| Formula | Symmetry | Method | Result |
|---|---|---|---|
| Zr₃RhGa₃ | Cmcm | r²SCAN | enthalpy of formation -0.7 eV/atom |
| C12H10CuN12 | P-1 | r2SCAN+rVV10 shifted to the HSE06 gap | direct absorption onset at α = 1 μm⁻¹ 4.66 eV; theoretical absorption onset energy minus bandgap 0.89 eV; direct absorption onset at α = 10 μm⁻¹ 4.78 eV; linear absorption coefficient (direct transitions, 589 nm) 0.00 per μm; photovoltaic efficiency limit of a 0.5 μm film from direct optical transitions 0.0 % |
| Pt₂AuAl₂ | P4/mbm | r²SCAN | average interband ε₂ between 800 and 2500 nm 27 |
| LaSc₂Fe | P4/mmm | r²SCAN | maximum ρλ over the transport axes 26.5 ×10⁻¹⁶ Ω m²; transport spin polarization P_t 21 % |